Computed values

[B3LYP] FeTeSe (Pmn21), +1.5% uniaxial strain along [010]: calculated direct band gap = 1.823 eV
[PBEsol] N3PZr (No. 38): CBM effective mass = 0.57 m0